[scalar-relativistic r²SCAN] Sn–Tl pair (neutral atoms, isolated), lowest-lying state found, measured from the free-atom dissociation limit (remark: not checked against measurements): interaction energy at a separation of 0.9 Å = 543.8 eV, interaction energy at a separation of 1 Å = 347.3 eV, interaction energy at a separation of 1.1 Å = 224.0 eV
[scalar-relativistic PBE0] S–Cs pair (neutral atoms, isolated), lowest-lying state found, measured from the free-atom dissociation limit (remark: not checked against measurements): interaction energy at a separation of 1.2 Å = 79.63 eV, interaction energy at a separation of 1.3 Å = 53.51 eV, interaction energy at a separation of 1.4 Å = 35.47 eV, interaction energy at a separation of 1.5 Å = 23.35 eV, interaction energy at a separation of 1.6 Å = 15.23 eV, interaction energy at a separation of 1.8 Å = 5.858 eV
[scalar-relativistic PBE0] In–Bi pair (neutral atoms, isolated), lowest-lying state found, measured from the free-atom dissociation limit (remark: not checked against measurements; lacks spin-orbit coupling, which matters here): interaction energy at a separation of 1.2 Å = 146.1 eV, interaction energy at a separation of 1.3 Å = 94.36 eV, interaction energy at a separation of 1.4 Å = 61.35 eV, interaction energy at a separation of 1.5 Å = 40.03 eV, interaction energy at a separation of 1.6 Å = 26.10 eV, interaction energy at a separation of 1.8 Å = 10.76 eV
[scalar-relativistic MP2] Br–Os pair (neutral atoms, isolated), lowest-lying state found, measured from the free-atom dissociation limit (remark: not checked against measurements; lacks spin-orbit coupling, which matters here): interaction energy at a separation of 1.1 Å = 133.9 eV, interaction energy at a separation of 1.2 Å = 83.50 eV, interaction energy at a separation of 1.3 Å = 51.89 eV, interaction energy at a separation of 1.4 Å = 31.81 eV, interaction energy at a separation of 1.5 Å = 18.99 eV, interaction energy at a separation of 1.6 Å = 10.71 eV
[scalar-relativistic r²SCAN] H–Rh pair (neutral atoms, isolated), lowest-lying state found, measured from the free-atom dissociation limit (remark: not checked against measurements): interaction energy at a separation of 0.25 Å = 591.9 eV, interaction energy at a separation of 0.3 Å = 407.1 eV, interaction energy at a separation of 0.35 Å = 286.9 eV, interaction energy at a separation of 0.4 Å = 204.4 eV, interaction energy at a separation of 0.45 Å = 146.8 eV, interaction energy at a separation of 0.5 Å = 106.2 eV
[scalar-relativistic Hartree-Fock] an isolated pair of neutral Al and Ar atoms, lowest electronic state found, relative to the separate atoms (remark: not checked against measurements): interaction energy at a separation of 0.125 Å = 11721.1 eV, interaction energy at a separation of 0.15 Å = 8570.4 eV, interaction energy at a separation of 0.2 Å = 4965.5 eV, interaction energy at a separation of 0.25 Å = 3124.1 eV, interaction energy at a separation of 0.3 Å = 2116.0 eV, interaction energy at a separation of 0.35 Å = 1526.9 eV
[scalar-relativistic LDA] Ar–K pair (neutral atoms, isolated), lowest-lying state found, measured from the free-atom dissociation limit (remark: not checked against measurements): interaction energy at a separation of 1.6 Å = 13.36 eV, interaction energy at a separation of 1.8 Å = 6.714 eV, interaction energy at a separation of 2 Å = 3.225 eV, interaction energy at a separation of 2.2 Å = 1.481 eV, interaction energy at a separation of 2.4 Å = 0.648 eV, interaction energy at a separation of 2.6 Å = 0.266 eV
[scalar-relativistic PBE0] Ir–Pt pair (neutral atoms, isolated), lowest-lying state found, measured from the free-atom dissociation limit (remark: not checked against measurements; lacks spin-orbit coupling, which matters here): interaction energy at a separation of 1.8 Å = 2.567 eV, interaction energy at a separation of 2 Å = -1.810 eV, interaction energy at a separation of 2.2 Å = -3.004 eV
[scalar-relativistic r²SCAN] Mn–Cd pair (neutral atoms, isolated), lowest-lying state found, measured from the free-atom dissociation limit (remark: not checked against measurements): interaction energy at a separation of 1.3 Å = 42.81 eV, interaction energy at a separation of 1.4 Å = 29.21 eV, interaction energy at a separation of 1.5 Å = 19.78 eV, interaction energy at a separation of 1.6 Å = 13.27 eV, interaction energy at a separation of 1.8 Å = 6.011 eV, interaction energy at a separation of 2 Å = 2.706 eV
[scalar-relativistic LDA] an isolated pair of neutral As and Ag atoms, lowest electronic state found, relative to the separate atoms (remark: not checked against measurements): interaction energy at a separation of 1.4 Å = 24.12 eV, interaction energy at a separation of 1.5 Å = 14.22 eV, interaction energy at a separation of 1.6 Å = 7.879 eV, interaction energy at a separation of 1.8 Å = 1.198 eV, interaction energy at a separation of 2 Å = -1.441 eV, interaction energy at a separation of 2.2 Å = -2.319 eV
[scalar-relativistic LDA] Ni–Bi pair (neutral atoms, isolated), lowest-lying state found, measured from the free-atom dissociation limit (remark: not checked against measurements; lacks spin-orbit coupling, which matters here): interaction energy at a separation of 1 Å = 192.2 eV, interaction energy at a separation of 1.1 Å = 119.6 eV, interaction energy at a separation of 1.2 Å = 74.44 eV, interaction energy at a separation of 1.3 Å = 46.01 eV, interaction energy at a separation of 1.4 Å = 28.04 eV, interaction energy at a separation of 1.5 Å = 16.53 eV
[scalar-relativistic Hartree-Fock] Lu–Au pair (neutral atoms, isolated), lowest-lying state found, measured from the free-atom dissociation limit (remark: not checked against measurements): interaction energy at a separation of 1.6 Å = 20.15 eV, interaction energy at a separation of 1.8 Å = 8.152 eV, interaction energy at a separation of 2 Å = 2.544 eV, interaction energy at a separation of 2.2 Å = -0.107 eV
[scalar-relativistic Hartree-Fock] an isolated pair of neutral V and Lu atoms, lowest electronic state found, relative to the separate atoms (remark: not checked against measurements): interaction energy at a separation of 1.3 Å = 37.39 eV, interaction energy at a separation of 1.4 Å = 25.19 eV, interaction energy at a separation of 1.5 Å = 17.18 eV, interaction energy at a separation of 1.6 Å = 11.81 eV, interaction energy at a separation of 1.8 Å = 5.909 eV, interaction energy at a separation of 2 Å = 3.072 eV
[scalar-relativistic CCSD(T)] isolated neutral La–La atom pair, lowest-lying state found, measured from the free-atom dissociation limit (remark: not checked against measurements): interaction energy at a separation of 1.5 Å = 57.47 eV, interaction energy at a separation of 1.6 Å = 38.92 eV, interaction energy at a separation of 1.8 Å = 17.16 eV, interaction energy at a separation of 2 Å = 6.427 eV, interaction energy at a separation of 2.2 Å = 1.028 eV, interaction energy at a separation of 2.4 Å = -1.281 eV
[scalar-relativistic Hartree-Fock] P–Cr pair (neutral atoms, isolated), lowest-lying state found, measured from the free-atom dissociation limit (remark: not checked against measurements): interaction energy at a separation of 1.1 Å = 44.72 eV, interaction energy at a separation of 1.2 Å = 29.93 eV, interaction energy at a separation of 1.3 Å = 20.56 eV, interaction energy at a separation of 1.4 Å = 14.39 eV, interaction energy at a separation of 1.5 Å = 10.08 eV, interaction energy at a separation of 1.6 Å = 6.735 eV
[scalar-relativistic MP2] Se–Br pair (neutral atoms, isolated), lowest-lying state found, measured from the free-atom dissociation limit (remark: not checked against measurements): interaction energy at a separation of 0.6 Å = 1076.8 eV, interaction energy at a separation of 0.7 Å = 596.6 eV, interaction energy at a separation of 0.8 Å = 352.2 eV, interaction energy at a separation of 0.9 Å = 220.4 eV, interaction energy at a separation of 1 Å = 143.2 eV, interaction energy at a separation of 1.1 Å = 94.22 eV
[scalar-relativistic MP2] Sr–In pair (neutral atoms, isolated), lowest-lying state found, measured from the free-atom dissociation limit (remark: not checked against measurements): interaction energy at a separation of 0.9 Å = 349.8 eV, interaction energy at a separation of 1 Å = 222.6 eV, interaction energy at a separation of 1.1 Å = 146.9 eV, interaction energy at a separation of 1.2 Å = 99.59 eV, interaction energy at a separation of 1.3 Å = 68.78 eV, interaction energy at a separation of 1.4 Å = 48.11 eV
[scalar-relativistic ωB97M-V] He–Ar pair (neutral atoms, isolated), lowest-lying state found, measured from the free-atom dissociation limit (remark: the same calculation in r2SCAN missed its lab check on noble gases' repulsion below 80 eV): interaction energy at a separation of 2 Å = 0.613 eV, interaction energy at a separation of 2.2 Å = 0.275 eV, interaction energy at a separation of 2.4 Å = 0.118 eV, interaction energy at a separation of 2.6 Å = 0.048 eV, interaction energy at a separation of 2.8 Å = 0.017 eV
[scalar-relativistic r²SCAN] isolated neutral Be–Be atom pair, lowest-lying state found, measured from the free-atom dissociation limit (remark: not checked against measurements): interaction energy at a separation of 0.6 Å = 42.22 eV, interaction energy at a separation of 0.7 Å = 28.69 eV, interaction energy at a separation of 0.8 Å = 20.71 eV, interaction energy at a separation of 0.9 Å = 15.39 eV, interaction energy at a separation of 1 Å = 11.46 eV, interaction energy at a separation of 1.1 Å = 8.419 eV
[scalar-relativistic PBE0] S–Mn pair (neutral atoms, isolated), lowest-lying state found, measured from the free-atom dissociation limit (remark: not checked against measurements): interaction energy at a separation of 1.1 Å = 38.82 eV, interaction energy at a separation of 1.2 Å = 24.24 eV, interaction energy at a separation of 1.3 Å = 14.68 eV, interaction energy at a separation of 1.4 Å = 8.166 eV, interaction energy at a separation of 1.5 Å = 3.705 eV, interaction energy at a separation of 1.6 Å = 0.721 eV
[scalar-relativistic r²SCAN] Y–Os pair (neutral atoms, isolated), lowest-lying state found, measured from the free-atom dissociation limit (remark: not checked against measurements): interaction energy at a separation of 0.8 Å = 616.9 eV, interaction energy at a separation of 0.9 Å = 370.4 eV, interaction energy at a separation of 1 Å = 223.4 eV
[scalar-relativistic LDA] an isolated pair of neutral K and Tl atoms, lowest electronic state found, relative to the separate atoms (remark: not checked against measurements; lacks spin-orbit coupling, which matters here): interaction energy at a separation of 2.8 Å = -0.391 eV, interaction energy at a separation of 3 Å = -0.618 eV
[scalar-relativistic r²SCAN] an isolated pair of neutral Na and P atoms, lowest electronic state found, relative to the separate atoms (remark: not checked against measurements): interaction energy at a separation of 0.1 Å = 12194.7 eV, interaction energy at a separation of 0.125 Å = 8563.0 eV, interaction energy at a separation of 0.15 Å = 6321.3 eV, interaction energy at a separation of 0.2 Å = 3740.8 eV, interaction energy at a separation of 0.25 Å = 2358.0 eV, interaction energy at a separation of 0.3 Å = 1564.6 eV
[scalar-relativistic CCSD(T)] Na–Os pair (neutral atoms, isolated), lowest-lying state found, measured from the free-atom dissociation limit (remark: not checked against measurements): interaction energy at a separation of 0.45 Å = 1687.8 eV, interaction energy at a separation of 0.5 Å = 1226.4 eV, interaction energy at a separation of 0.6 Å = 668.4 eV, interaction energy at a separation of 0.7 Å = 387.6 eV, interaction energy at a separation of 0.8 Å = 239.6 eV
[scalar-relativistic Hartree-Fock] an isolated pair of neutral He and F atoms, lowest electronic state found, relative to the separate atoms (remark: not checked against measurements): interaction energy at a separation of 1.2 Å = 2.977 eV, interaction energy at a separation of 1.3 Å = 2.008 eV, interaction energy at a separation of 1.4 Å = 1.343 eV, interaction energy at a separation of 1.5 Å = 0.891 eV, interaction energy at a separation of 1.6 Å = 0.587 eV, interaction energy at a separation of 1.8 Å = 0.250 eV
[scalar-relativistic PBE0] Sb–Ir pair (neutral atoms, isolated), lowest-lying state found, measured from the free-atom dissociation limit (remark: not checked against measurements): interaction energy at a separation of 0.4 Å = 8497.4 eV, interaction energy at a separation of 0.45 Å = 5905.6 eV, interaction energy at a separation of 0.5 Å = 4243.9 eV, interaction energy at a separation of 0.6 Å = 2349.9 eV, interaction energy at a separation of 0.7 Å = 1351.1 eV, interaction energy at a separation of 0.8 Å = 798.7 eV
[scalar-relativistic CCSD(T)] Ni–Ba pair (neutral atoms, isolated), lowest-lying state found, measured from the free-atom dissociation limit (remark: not checked against measurements): interaction energy at a separation of 1.6 Å = 6.522 eV, interaction energy at a separation of 1.8 Å = 0.907 eV, interaction energy at a separation of 2 Å = -1.089 eV
[scalar-relativistic r²SCAN] As–Sb pair (neutral atoms, isolated), lowest-lying state found, measured from the free-atom dissociation limit (remark: not checked against measurements): interaction energy at a separation of 0.7 Å = 820.5 eV, interaction energy at a separation of 0.8 Å = 501.2 eV, interaction energy at a separation of 0.9 Å = 305.7 eV, interaction energy at a separation of 1 Å = 189.4 eV, interaction energy at a separation of 1.1 Å = 120.1 eV, interaction energy at a separation of 1.2 Å = 77.59 eV
[scalar-relativistic MP2] V–La pair (neutral atoms, isolated), lowest-lying state found, measured from the free-atom dissociation limit (remark: not checked against measurements): interaction energy at a separation of 0.4 Å = 3866.1 eV, interaction energy at a separation of 0.45 Å = 2782.3 eV, interaction energy at a separation of 0.5 Å = 1999.8 eV, interaction energy at a separation of 0.6 Å = 1075.4 eV, interaction energy at a separation of 0.7 Å = 627.0 eV, interaction energy at a separation of 0.8 Å = 390.2 eV
[scalar-relativistic CCSD(T)] Cr–Hf pair (neutral atoms, isolated), lowest-lying state found, measured from the free-atom dissociation limit (remark: not checked against measurements): interaction energy at a separation of 0.4 Å = 4313.7 eV, interaction energy at a separation of 0.45 Å = 2989.0 eV, interaction energy at a separation of 0.5 Å = 2126.5 eV, interaction energy at a separation of 0.6 Å = 1144.9 eV, interaction energy at a separation of 0.7 Å = 637.1 eV, interaction energy at a separation of 0.8 Å = 356.6 eV
[scalar-relativistic ωB97M-V] an isolated pair of neutral V and Kr atoms, lowest electronic state found, relative to the separate atoms (remark: not checked against measurements): interaction energy at a separation of 2 Å = 2.483 eV, interaction energy at a separation of 2.2 Å = 1.124 eV, interaction energy at a separation of 2.4 Å = 0.556 eV, interaction energy at a separation of 2.6 Å = 0.324 eV, interaction energy at a separation of 2.8 Å = 0.219 eV, interaction energy at a separation of 3 Å = 0.155 eV
[scalar-relativistic r²SCAN] an isolated pair of neutral V and Zr atoms, lowest electronic state found, relative to the separate atoms (remark: not checked against measurements): interaction energy at a separation of 0.25 Å = 9561.3 eV, interaction energy at a separation of 0.3 Å = 6345.1 eV, interaction energy at a separation of 0.35 Å = 4278.7 eV, interaction energy at a separation of 0.4 Å = 2949.5 eV, interaction energy at a separation of 0.45 Å = 2113.9 eV, interaction energy at a separation of 0.5 Å = 1554.1 eV